Calculated properties

crystal & symmetry & system & theory & result & lab value \\
\hline
Ge3 Si1 Ti2 & P3m1, #156 & - & LDA & DOS near E$_{F}$ (about ±0.2 eV) 0.453 states/eV per atom & - \\
SnSiO4 & F-43m & - & PBE+U & bulk modulus B 105 GPa & - \\
zinc-blende CdS & - & - & PBE & bulk modulus B 53 GPa & CdS (P63mc): bulk modulus = 62 GPa \\
B2 CsBr & - & - & PBEsol & Hill-averaged shear modulus G$_{H}$ 9.48 GPa; isotropic Young's modulus in the Voigt–Reuss–Hill (VRH) scheme 23.69 GPa; C$_{11}$ 31.13 GPa; C$_{12}$ 8.15 GPa; C$_{44}$ 8.33 GPa & shear modulus = 8.81 GPa (CsCl structure, 300 K, Hill average of single-crystal constants, ultrasonic pulse), Young's modulus = 23 GPa (cubic, polycrystal, 293 K), C11 = 30.63 GPa (CsCl type, single crystal, 298 K, adiabatic), C12 = 8.4 GPa (CsCl structure, single crystal, 298 K, adiabatic, ultrasonic), C44 = 7.49 GPa (cubic, single crystal, 298 K) \\
SiO2 & C2 & -2% biaxial strain in the (001) plane & PBE & elastic strain energy 5.575 meV/atom; mean in-plane stress σ$_{∥}$ (positive = tensile) -2.319 GPa & - \\
Ag1 Br4 Sc1 & P2/m, #10 & -1.6% uniaxial strain along [001] & PET-MAD-S 1.6+D3(BJ) (machine-learned potential) & elastic strain energy 0.846 meV/atom; σ$_{uniaxial}$ (tensile > 0) -0.581 GPa & - \\
B4 Hf1 Ti1 & P6/mmm, #191 & +3.6% uniaxial strain along [0001] & r2SCAN & DOS near E$_{F}$ (about ±0.2 eV) 0.112 states/eV per atom; elastic strain energy 14.63 meV/atom; σ$_{uniaxial}$ (tensile > 0) 14.24 GPa & - \\
hexagonal GaTe & P6$_{3}$/mmc, #194 & - & LDA & DOS near E$_{F}$ (about ±0.2 eV) 0.018 states/eV per atom; Hill-averaged shear modulus G$_{H}$ 17.24 GPa; isotropic Young's modulus in the Voigt–Reuss–Hill (VRH) scheme 42.90 GPa; C$_{11}$ 80.63 GPa; C$_{12}$ 21.93 GPa; C$_{13}$ 10.34 GPa & - \\